DFT results

1. non-crystalline InGaZnO₄, O atom (neighbours In at 2.11 Å (which has 5 O), In at 2.12 Å (5 O), In at 2.13 Å (5 O); 2.77 Å from the defect) at an O vacancy holding one H (charge +1; as H on metal; the missing O was bonded to 1 In, 1 Ga and 1 Zn; nearest metals Ga at 2.0 Å, Zn at 2.0 Å, In at 2.5 Å, Zn at 3.2 Å and In at 3.4 Å): LAK on r²SCAN geometries (remark: such values missed their lab check; a learned potential made the glass) C_Q(¹⁷O) 5.41 MHz, EFG asymmetry parameter η 0.44